Simulation summary

[rev-vdW-DF2] clean Si(001)-2×1, band of the wag of AsH2 bonded to Si (one mode per cell) at the reacting site after the step AsH3(g) → AsH2* + H* (at the two atoms of one dimer (bare Si and bare Ge)), 2.4 nm² cell (remark: the product may have lower forms): band position (harmonic approximation) = 579 cm^-1